formula  symmetry  theory  remark  average volume per atom [Å3/atom]
SnSr2O4  Fddd, orthorhombic  r2SCAN  -  18
Os12W2CrNb  P3m1, trigonal  PBEsol  -  14
ordered In0.125Ga0.375Al0.5Sb0.125As0.875  P1, triclinic  PET-OMAD-S (machine-learned potential)  -  24
CuMnBa4Si6  Fmm2, orthorhombic  SevenNet-0 (machine-learned potential)  not the ground state  26
ordered PbS0.2Se0.4Te0.4  I4mm, tetragonal  r2SCAN  -  32
OsTa  C2/c, monoclinic  r2SCAN  -  16
AlMo  P4/nmm, tetragonal  r2SCAN+SOC  -  15
Pb2HgSnTeSe3  Pm  PBEsol  -  28
HfTiZr2Ni2Si6  Cm  MACE-MPA-0 (machine-learned potential)  -  16
AuRb2Cs3Sb2  R-3m, rhombohedral  BEEF-vdW  -  47
Ge2Te3  R-3m, rhombohedral  SevenNet-l3i5 (machine-learned potential)  -  28
Pd7InGe2  I4/mmm  PET-OMAD-S (machine-learned potential)  -  16
Cu2GeSSe2  Cmc21  PBEsol  -  20
ordered Mg0.25Hg0.25Zn0.25Cd0.25S  Pm, monoclinic  PBEsol  doubtful: it relaxed to a cell whose proportions differ from the given one's by over 8%  23
Cu4Sn3Pb5  P-43m  HSE06  -  24
Al6Ni3Co2Ru  Pmm2, orthorhombic  r2SCAN  -  12